Calculated properties

DFT (r2SCAN) run on B substituting for the Si of a Si dangling bond with three N back-bonds near the interface of Si3N4 on the polar faces of GaN, amorphous Si3N4 on GaN(000-1) (N face), interface no. 2, 1.0 Å from the interface into the Si3N4 (remark: one site in one model; not checked against measurements) finished: passivation reaction energy (negative if exothermic) exchanging atoms with α-rhombohedral B and Si (Fermi level at mid-gap of GaN) = 0.36 eV
a mean-field microkinetic model on r²SCAN+rVV10//rev-vdW-DF2 (worse than guessing on published processes) run on thermal ALD of Cu on Cu(111) from [Cu(Me-amd)]2, then HCHO, doses: 10 Pa for 2 s then 100 Pa for 10 s, with 5 s purges, Me-amd: N,N'-dimethylacetamidinate (remark: this model missed its lab check; the precursor already loosens a ligand as it lands; the model has no sink for the precursor's carbon, so any that stays limits growth; unlimited, CVD-like growth from an endless supply of gas, with solid C favoured) finished: net growth per cycle (GPC) of Cu at 400 °C = 240000 atoms/nm²
DFT (r2SCAN) run on undercoordinated In with one dangling bond, two bonds to P and one to O near the interface of HfO2-capped, In-terminated InP(001), 0.9 Å into the InP from interface 2, the lower cation-terminated (001) face of InP against HfO2, total charge +1, reaction: In-H → bare In + H in a nearby bond (remark: one path at one site in one model; more than one step, with one saddle converged; not checked against measurements) finished: forward activation energy = 0.05 eV
DFT (r2SCAN) run on amorphous InGaZnO4 of low density (5.24 g/cm³), O atom (neighbours Zn at 2.01 Å (which has 4 O), In at 2.09 Å (5 O), In at 2.14 Å (6 O), Zn at 2.16 Å (3 O); 2.92 Å from the defect) at an O vacancy with one H 2.8 Å away (charge -1; as H on metal; the missing O was bonded to 2 Ga and 2 Zn; the metals nearest to the vacant site are Ga at 1.5 Å, Ga at 1.6 Å, Zn at 2.5 Å, Zn at 2.8 Å and Ga at 3.6 Å) (remark: not checked against measurements; a learned potential made the glass; metals trap two of the electrons, and in HSE06 such forms are almost never as stable as charge +1; without the cell's charged background, about 0.2 eV higher per unit of positive charge; with the core hole its sign may differ) finished: O 1s XPS binding energy shift (initial-state approximation) referenced to the mean of all O sites in the defect-free film = -0.13 eV, O 1s binding energy shift without final-state effects, relative to the same atom in the absence of the defect = 0.43 eV
LAK ΔSCF on r²SCAN geometries run on a-InGaO (In:Ga = 1:2), O atom (neighbours Ga at 1.84 Å (which has 4 O), Ga at 1.89 Å (5 O), Ga at 1.95 Å (4 O); 3.61 Å from the defect) at an O vacancy with one H 3.6 Å away (charge -1; as H on metal; the missing O was bonded to 1 In and 2 Ga; the metals nearest to the vacant site are In at 1.5 Å, Ga at 1.7 Å, In at 2.5 Å, Ga at 3.0 Å and Ga at 3.3 Å) (remark: not checked against measurements; a learned potential made the glass; metals trap two of the electrons, and in HSE06 such forms are almost never as stable as charge +1; without the cell's charged background, about 0.2 eV higher per unit of positive charge) finished: O 1s core-level binding energy shift relative to the O average in the defect-free film = -0.17 eV
rev-vdW-DF2 run on hydroxylated monoclinic HfO2(-111), with 2.3 terminal OH and 2.3 bridging OH per nm², band of the Hf-O stretch of O bonded to Hf and Mo (mixed with the antisymmetric Hf-O stretch of O bonded to three Hf and Mo; Mo-O stretch of O bonded to three Hf and Mo; one mode per cell) at the reacting site after the step O-H* + MoO2Cl2 → O-MoO2Cl* + HCl, 1.3 nm² cell (remark: not checked against measurements; the product may have lower forms) finished: IR intensity per cell with the field normal to the surface = 6.7 km/mol
G0W0@ωB97X-D3(BJ)//ωB97X-D3(BJ) run on gaseous SiCl3Br, name: bromotrichlorosilane (remark: not checked against measurements) finished: BE of occupied level 8 (levels counted from the highest, degeneracies grouped) = 24.8 eV, BE of occupied level 9 (levels counted from the highest, degeneracies grouped) = 25.8 eV, BE of occupied level 10 (levels counted from the highest, degeneracies grouped) = 27.0 eV
hybrid DFT (HSE06) run on low quartz (SiO2), defect pair of Zr incorporated on the Si sublattice and F incorporated on the O sublattice, charge 0, spin 1/2, about C1 symmetry, nucleus: F with 1 Si at 1.69 Å and 1 Zr at 2.24 Å, part of the defect, 2.24 Å from the atom with the most spin (remark: this charge is never the stable one) finished: Voronoi spin population of the atom = 0.105 electrons, spin-up minus spin-down s occupation in the atom's PAW sphere = 0.005 electrons, l = 1 component of the spin population in the atom's PAW sphere = 0.047 electrons
RPBE//rev-vdW-DF2 run on Si2H6 adsorbed on the Co/Si-terminated (100) surface of CoSi at an acetylacetonate precoverage of 2.6 nm⁻², 1.56 nm² cell, acac: acetylacetonate (remark: the same calculation in rev-vdW-DF2 missed its lab check on clean surfaces; the surface itself rearranges; the layer rearranges into a higher form than its reference, and a lower one may exist; it may split as it lands; an adsorbed state may be short-lived; the clean surface's cell may differ in width) finished: change in adsorbate binding energy from the clean surface (positive = weakened, negative = strengthened) = 1.56 eV
transition-state theory on rev-vdW-DF2 with r²SCAN+rVV10's prefactor run on single Au adatom on TiN(111) with 1 ML of F occupying the sites of the next N layer (remark: the same calculation in r2SCAN+rVV10 missed its lab check on barriers; the adatom is metastable, as it's lower once it enters or rearranges the surface; an idealized termination) finished: single-path hopping rate in the most favorable direction at 25 °C = 3.2e+08 s⁻¹, single-path hopping rate in the most favorable direction at 100 °C = 1.7e+09 s⁻¹, single-path hopping rate in the most favorable direction at 250 °C = 1.1e+10 s⁻¹, single-path hopping rate in the most favorable direction at 400 °C = 3.2e+10 s⁻¹
harmonic transition-state theory on rev-vdW-DF2 run on SiH3SiH2–H bond-breaking step Si2H6* → SiH3SiH2* + H* on Si-terminated t-MoSi2(112) with 4.0 PF3 nm⁻² preadsorbed, A = 1.24 nm² (remark: this method missed its lab check on clean surfaces' barriers; the surface itself rearranges; the layer rearranges into a lower form than its reference; an adsorbed state may be short-lived; the layer has a lower arrangement that the search missed; counts from the reactant's rearranged layer; the top may be too high, as its layer is in a higher form than the reactant's; the search may have missed a lower arrangement of the layer) finished: log10 of the forward rate coefficient in s⁻¹ at 200 °C = 6.9, log10 of the forward rate coefficient in s⁻¹ at 300 °C = 7.7, log10 of the forward rate coefficient in s⁻¹ at 400 °C = 8.3
LAK on r²SCAN geometries run on a-GaZnO (Ga:Zn = 1:2), O atom (bonded to 4 Zn; 2.77 Å from the defect) at an O vacancy holding one H (charge +1; as H on metal; the missing O was bonded to 1 Ga and 3 Zn; nearest metals Ga at 1.7 Å, Zn at 2.2 Å, Zn at 2.3 Å, Zn at 2.6 Å and Zn at 3.4 Å) (remark: such values missed their lab check; a learned potential made the glass) finished: ¹⁷O quadrupolar coupling constant C_Q = -1.64 MHz
hybrid DFT (HSE06) run on GaP, Cr incorporated on the Ga sublattice, charge -2, spin 5/2, about Td symmetry, nucleus: P with 3 Ga at 2.31 Å and 1 Cr at 2.40 Å, 2.4 Å from the atom with the most spin, mean of 4 alike finished: Voronoi spin population of the atom = 0.038 electrons, spin-up minus spin-down s occupation in the atom's PAW sphere = -0.010 electrons, l = 1 component of the spin population in the atom's PAW sphere = -0.041 electrons, atomic d spin population ρd (PAW sphere) = 0.022 electrons
harmonic transition-state theory on rev-vdW-DF2 run on reaction Ru(CH3)Cp(CO)2* → Ru(CH2)Cp(CO)2* + H* on Ru(0001) precovered with 10.1 O per nm², A = 1.59 nm² (remark: this method missed its lab check on clean surfaces' barriers; may be too fast, as any rise to the separated fragments isn't counted) finished: log10 of the forward rate coefficient in s⁻¹ at 200 °C = 0.4, log10 of the forward rate coefficient in s⁻¹ at 300 °C = 3.0, log10 of the forward rate coefficient in s⁻¹ at 400 °C = 4.8
hybrid DFT (HSE06) run on Si on Hf's site near the interface of monoclinic HfO2(001) on amorphous SiO2, 1.3 Å into the monoclinic HfO2 from interface 1, at a site bonded to 7 O (remark: one site in one model; this method missed its lab check) finished: Fermi contact coupling of 29Si at the atom carrying the most spin, charge state -1 = -1482.3 MHz
rev-vdW-DF2//r²SCAN+rVV10 run on (0001) face of beta-Si3N4 carrying 6.0 NH2 and 6.0 NH groups per square nanometer, etch step (*N)2(*NH)SiF + HF(g) → (*N)2SiF2···*NH2 (HF adding across the Si-N back bond (to *NH); biaxially strained by +4%), in-plane cell area of 1.62 nm² (remark: not checked against measurements) finished: adsorption energy ΔE_ads of the unreacted species (more negative = more strongly bound) = -0.78 eV
DD-PBE0 on HSE06 geometries run on HfZrO4 in Pc, Pt incorporated on the Hf sublattice, polar orthorhombic polymorph, (001) planes occupied alternately by hafnium and zirconium, defect with net charge -3, electron spin 1/2 and symmetry close to C1 (remark: this charge is never the stable one) finished: sum of Hf atomic spin populations = 0.01 electrons, sum of O atomic spin populations = 0.30 electrons, sum of Pt atomic spin populations = 0.66 electrons, sum of Zr atomic spin populations = 0.03 electrons
DFT (r2SCAN) run on C_Si near the 4H-SiC(1-100)/SiO2 interface, 0.3 Å into the amorphous SiO2 from interface 1, at a site bonded to 1 C + 3 O, Fermi level at the VBM of 4H-SiC, against graphite and Si (remark: one site in one model; involves a charge that breaks a bond of the interface's own; not checked against measurements) finished: defect formation energy E_f for q = -1 = 8.61 eV
PBEsol on HSE06 geometries run on amorphous SiO2 film on amorphous InGaZnO4, interstitial O (charge 0; 6.2 Å into the amorphous InGaZnO4 from the interface; nearest its centre are O at 0.0 Å, Zn at 1.9 Å and Zn at 2.0 Å) in a stack (remark: atoms' shifts narrowly missed their lab check; one small model of the interface; includes a wider rearrangement of the stack; atoms move off their sites) finished: defect-induced initial-state Zn 2p CLS of a single atom at 1.9 Å from the centre of the defect = -0.12 eV, defect-induced initial-state Zn 2p CLS of a single atom at 2.0 Å from the centre of the defect = -0.06 eV, defect-induced initial-state In 3d CLS of a single atom at 2.1 Å from the centre of the defect = -0.02 eV, defect-induced initial-state In 3d CLS of a single atom at 2.2 Å from the centre of the defect = -0.07 eV, defect-induced initial-state O 1s CLS of a single atom at 2.7 Å from the centre of the defect = -0.02 eV, defect-induced initial-state O 1s CLS of a single atom at 2.8 Å from the centre of the defect = -0.01 eV
r²SCAN + T-matrix and Boltzmann transport run on corundum-type Ga2O3, interstitial Mg, charge state +2, free-carrier scattering neglected, directionally averaged (remark: this method missed its lab check on dopants that give free carriers; the defect's scattering is probably a little low) finished: concentration of defects at which the phonon thermal conductivity at 300 K falls by 10% = 4.7e+19 cm⁻³, concentration of defects at which the phonon thermal conductivity at 300 K falls by 50% = 8.4e+20 cm⁻³
ωB97M-V/SMD//B3LYP-D4 with no outer waters and a literature proton hydration energy run on acid dissociation [Pb(H3SiO4)(H2O)3]⁺ ⇌ [Pb(H3SiO4)(OH)(H2O)2] + H⁺ in water, ligand, in any protonation state: silicate (remark: this method missed its lab check; the method's mean absolute error on like measurements is 4.1 log units) finished: pKa value at 25 °C = 5.9, ΔG°_rxn(25 °C) = 33.9 kJ/mol
r²SCAN-D4/SMD//B3LYP-D4 run on edge-site SiH2-Si bond of a Si10 cluster model of H-terminated Si(100), oxidized in water by a H2O2 + HCl mixture, 3 more explicit waters, c(etchant) = 1 mol/L, etchant preassembled, oxidation in one step (remark: this method missed its lab check) finished: ΔGRC relative to isolated reactants (T = 25 °C) = 31.7 kJ/mol, TS free energy vs. isolated reactants (2 new Si-O bonds, Si-Si and O-O cleaved, 2 H transfers) at 25 °C = 102.2 kJ/mol, free energy of the product complex with respect to the isolated reactants at 25 °C = -434.5 kJ/mol
r²SCAN with semicore states run on amorphous InGaZnO_x (In/Ga/Zn molar ratio 1/2/1), Ga atom (bonded to 4 O at 1.80 to 1.92 Å), pristine, quenched model 7 (remark: such values missed their lab check; a learned potential made the glass; the sign means little, as η is near 1) finished: ⁷¹Ga C_Q = -19.9 MHz
PBE0-D3(BJ)//ωB97X-D3(BJ) run on the gas-phase protolysis MoCl3F3 + HCl → MoCl4F2 + HF (remark: the same calculation in ωB97M-V missed its lab check on activation energies) finished: singlet TS enthalpy relative to isolated reactants (T = 298 K) = 72.2 kJ/mol
HISS run on interstitial N2 in amorphous Ga-Zn-O (Ga:Zn = 2:1) (remark: a learned potential made the glass; not checked against measurements; a lower hop is often missed; one hop doesn't show how mobile it is) finished: σ of the lowest single-hop migration energy Em of N2 over void-adjacent sites (q = 0) = 0.60 eV
DFT (r2SCAN) run on amorphous In-Ga-Zn oxide (In:Ga:Zn = 1:1:2), Ga atom (bonded to 5 O; 3.72 Å from the defect) at interstitial H (charge -1; as a hydroxyl; nearest metals Zn at 2.4 Å, Zn at 2.5 Å, Zn at 2.6 Å, Zn at 2.7 Å and In at 2.8 Å) (remark: such values missed their lab check; a learned potential made the glass; it may ionize in a larger cell; metals trap two of the electrons, and in HSE06 such forms are almost never as stable as charge +1) finished: ⁷¹Ga C_Q = -18.9 MHz, quadrupolar asymmetry parameter ηQ = 0.65
HSE06 ΔSCF on r²SCAN+rVV10 geometries run on amorphous Al2O3 surface at a coverage of 7.2 OH per nm², Hf atom (bonded to 4 O, and to 3 O of the surface) of intact adsorbed Hf(OEt)4, surface concentration Γ = 0.45 nm⁻² (remark: its lab check passed, but had no case like this; one small patch, and a learned potential made the glass; the surface is metastable, as it has a lower form; its calibration, in a metal, may not carry over; a bond of the surface opens; less sure for a transition metal in a compound) finished: Hf 4f7/2 BE (vs. E_vac of the adsorbate-free surface, one-point calibration to experiment) = 21.02 eV
rev-vdW-DF2 run on atomic H adsorbed on Al-terminated θ-CuAl2(001) precovered with 10.9 H per nm², A = 1.83 nm² finished: net charge of the adsorbed species by Bader analysis = -0.66 e, ΔΦ (after minus before adsorption) = 0.10 eV, highest harmonic vibrational frequency of the adsorbate = 1788 cm⁻¹
DFT (r2SCAN) run on a-GaZnO (Ga:Zn = 1:5), O atom (bonded to 1 Ga and 2 Zn; 2.92 Å from the defect) at interstitial H (charge +1; as a hydroxyl; nearest metals Zn at 2.4 Å, Ga at 2.5 Å, Zn at 2.6 Å, Ga at 2.6 Å and Zn at 2.8 Å) (remark: not checked against measurements; a learned potential made the glass; without the cell's charged background, about 0.2 eV higher per unit of positive charge; with the core hole its sign may differ) finished: O 1s XPS binding energy shift (initial-state approximation) referenced to the mean of all O sites in the defect-free film = -0.52 eV, O 1s binding energy shift without final-state effects, relative to the same atom in the absence of the defect = 0.01 eV
DFT-PBEsol run on clean (110) surface of tungsten, band of the skeletal bend at C bonded to three C and Ru (mixed with the rock of CH3 bonded to C; the highest in wavenumber of 3 such; one mode per cell) at the reacting site after the step Ru(dmbd)(CO)3 → Ru(dmbd)(CO)2* + CO* (dmbd = 2,3-dimethylbutadiene), simulation cell of 1.1 nm² (remark: such values missed their lab check in r2SCAN+rVV10; the product may have lower forms) finished: harmonic wavenumber = 581 cm⁻¹
DD-PBE0 on HSE06 geometries run on baddeleyite (ZrO2), defect pair of N incorporated on the O sublattice and N incorporated on the O sublattice, charge +2, spin 1, on the O site with 3 Zr at a mean 2.09 Å and the O site with 3 Zr at a mean 2.09 Å, about C1 symmetry (remark: such values missed their lab check; the ground state is unsure; not corrected for spin contamination; values under 150 MHz may be the supercell's) finished: axial ZFS DSS from the spin-spin interaction alone = 17281 MHz, magnitude of the transverse zero-field splitting from dipolar spin-spin coupling alone = 67 MHz
PBEsol on rescaled r²SCAN geometries run on an extra S atom in amorphous Ti37Al27C36, in one cell, at the highest saddle of the easiest endless path, with nearby atoms Al 2.23, Al 2.33, Al 2.36, Ti 2.39, Ti 2.66 Å away, without zero-point energy (remark: not checked against measurements; for H in metallic glasses such barriers are mostly above the measured ones; a learned potential made the glass) finished: permeability activation energy EΦ per atom referenced to ³S2(g) = -0.19 eV